formula  symmetry  system  theory  remark  result
trigonal N2 Si1 Zn1  #156  substitutional silver impurity at the zinc site (Ag_Zn), 11.1% Ag  PBE+D3+U  doubtful: the moment doesn't fit the electron count, so bands are partly filled on this k-mesh  cell spin magnetic moment 0.780 μ_B; largest atomic spin magnetic moment 0.101 μ_B
trigonal ordered Ge0.75Si0.25  #156  neutral vacant germanium site (Va_Ge) (site 8 of 9), 48-atom cell  DFT (PBE)  doubtful  cell spin magnetic moment 0.203 μ_B; largest atomic spin magnetic moment 0.044 μ_B
rhombohedral Al1 As1 Ga1 P1  #160  neutral native phosphorus interstitial (P_i), 28-atom cell  revTPSS  -  cell spin magnetic moment 0.994 μ_B; largest atomic spin magnetic moment 0.185 μ_B
2H-AgCoO2  #194  substitutional magnesium impurity at the cobalt site (Mg_Co), 1 in 8  DFT (PBEsol)  -  cell spin magnetic moment 0.999 μ_B; largest atomic spin magnetic moment 0.229 μ_B
cubic Y2O3  #206  neutral vacant yttrium site (Va_Y) (site 2 of 2), 40-atom cell  r2SCAN+D3(BJ)  -  cell spin magnetic moment 3 μ_B; largest atomic spin magnetic moment 0.377 μ_B
orthorhombic ordered Mg0.2Zn0.8O  #44  substitutional iron impurity at the zinc site (Fe_Zn) (site 2 of 2), 12.5% Fe  DFT (PBEsol)  doubtful: the moment doesn't fit the electron count, so bands are partly filled on this k-mesh  cell spin magnetic moment 4.282 μ_B; largest atomic spin magnetic moment 3.587 μ_B
alpha-V2O5  #59  substitutional nitrogen impurity at the oxygen site (N_O) (1-fold site), 10% N  WC  -  cell spin magnetic moment 1 μ_B; largest atomic spin magnetic moment 0.496 μ_B
willemite-II Si3N4  #220  neutral native nitrogen interstitial (N_i), 28-atom cell  DFT (PBE)  -  cell spin magnetic moment 1 μ_B; largest atomic spin magnetic moment 0.388 μ_B
cubic O1 Zn1  #216  substitutional nitrogen impurity at the oxygen site (N_O), 3.7% N  PBEsol+D3  -  cell spin magnetic moment 0.995 μ_B; largest atomic spin magnetic moment 0.139 μ_B
Sn3Ge4Si5  P3m1  neutral Si vacancy (site 4 of 5), 36-atom cell  r2SCAN+rVV10  doubtful  cell spin magnetic moment 0.000 μ_B
triclinic ordered Bi2S1.5Te1.5  #2  neutral vacant bismuth site (Va_Bi) (site 1 of 2), 30-atom cell  r2SCAN+D3(BJ)-ATM  -  cell spin magnetic moment 1 μ_B; largest atomic spin magnetic moment 0.318 μ_B
rhombohedral Al6 C3 N2  #166  neutral vacant aluminum site (Va_Al) (next to 1 C and 3 N), 33-atom cell  PBE+D3(BJ)  doubtful  cell spin magnetic moment 0.126 μ_B; largest atomic spin magnetic moment 0.021 μ_B